r²SCAN+rVV10 gives cubic PMW a DOS effective mass of electrons mde of 2.69 m0, an electron effective mass in the lightest direction of 1.25 m0, a m*e along the heaviest axis of 1.25 m0, a vertical energy gap from the conduction band edge to the next band up of 0.00 eV, a DOS effective mass md* for holes of 1.18 m0 and a minimum eigenvalue of the hole effective-mass tensor of 0.52 m0.

r2SCAN meta-GGA gives H in an interstitial position in Al2 Ni3 Si1 (space group P212121) a H binding energy (one added atom) of -0.88 eV, a lattice volume expansion due to a single hydrogen interstitial of 3.0 Å^3 and a total magnetic moment of the cell with one extra H atom relative to the pristine cell of 0.00 μ_B.

r2SCAN meta-GGA gives Sc3 Si2 (space group P4/mbm) (remark: the magnetic order is undecided) a maximum local moment m_max of 0.14 μ_B, a net magnetization of 0.07 T, a modulus of the electron spin polarization P(EF) of 9 % and an energy advantage of parallel spin alignment over the best alternative arrangement of 2 meV per magnetic atom.

r2SCAN meta-GGA gives Sr2GaSbO6 (space group I4/m) a hole self-trapping energy of 0.34 eV and a STH level depth of 1.30 eV.

r2SCAN meta-GGA gives In1 La1 (space group I4/mmm) a magnetization M of 0.15 Bohr magnetons per atom.

r2SCAN meta-GGA gives Al1 Rh1 Tm1 (space group Pnma) an atomic volume of 18.4 A^3/atom.

r²SCAN+D4 gives Si(SO4)2 (space group R-3c) a crystal density of 2.95 g/cm3 and an E_compound − E_competing phases of -34 meV/atom.

r²SCAN+rVV10 predicts that Li2CN2 (dilithium cyanamide) (space group I4/mmm) has a ΔHf of -0.78 eV/atom.

r2SCAN meta-GGA predicts that P1 Pr1 Pt1 (space group P63/mmc) has a crystal density of 9.82 g/cm3, an E_compound − E_competing phases of -98 meV/atom and a total density of states (TDOS) at EF of 0.38 per eV per atom.

G0W0 with spin-orbit coupling gives MgZn4Cl10 (space group R-3m) a calculated band gap of 6.91 eV.

r²SCAN gives NiSi2 on Si, type A, Pd first, 1/3 Al in plane 1, doped to 2.5 × 10²⁰ cm⁻³ an electron injection barrier of 0.718 eV, a Fermi-level depth (in the slab's own bands) of 0.00 eV, a log₁₀(n-type contact resistivity ρc) of -8.24 Ω cm² and a log₁₀ ρc (p-type) of -9.06 Ω cm².

r2SCAN meta-GGA predicts that B4 U1 W1 (space group Cmmm) has a calculated band gap of 0.00 eV.

r2SCAN meta-GGA predicts that Si: the Si(001) surface with 1 Ge, 1 O, 1 Si and 3 H added, structure 528c76 has an energy change from the start of -4.87 eV.

r2SCAN meta-GGA gives Cu7 S8 Zn4 (space group R3m) a ΔHf of -0.52 eV/atom.

r²SCAN+rVV10 gives HgV2O6 (mercury(II) metavanadate) (space group C2/m) a ΔHf of -2.10 eV/atom.

r2SCAN meta-GGA predicts that the (0001) surface of CdGeO3 ilmenite (space group R-3) has an ionisation energy IE at the slab's level of DFT of 5.79 eV and an electron affinity (EA) from the exchange-correlation functional used for the slab of 3.46 eV.

r2SCAN meta-GGA predicts that Lu1 Si1 Ti2 (space group Cmcm) has a crystal density of 6.56 g/cm3, an E_compound − E_competing phases of 20 meV/atom, a cohesion energy of 5.12 eV/atom and a total density of states (TDOS) at EF of 0.72 per eV per atom.

r2SCAN meta-GGA predicts that Os2 Si2 Ti1 (space group I4/mmm) (remark: the magnetic order is undecided) has a magnetization M of 0.13 Bohr magnetons per atom.

r2SCAN meta-GGA predicts that Al8 Ba3 Sr1 (space group P4/mmm) has an atomic volume of 29.2 A^3/atom.

r2SCAN meta-GGA predicts that LaAlGe (space group I41md) has a ΔHf of -0.81 eV/atom.

GGA-PBE predicts that the (331) surface of PaO2 (space group Fm-3m) has a surface energy σ of 1.12 J m⁻².

LDA gives Si(111) terminated with 2/3 Br and 1/3 NC a grafting energy E_graft of -0.622 eV per site, an IP of 6.56 eV and a vacuum level relative to the conduction band minimum of 6.09 eV.

r2SCAN meta-GGA predicts that Al2 F3 H3 (space group R-3) has a ΔHf of -1.95 eV/atom.

r²SCAN+rVV10 gives O3 Sb1 Tl3 (space group P-3m1) an atomic volume of 23.4 A^3/atom.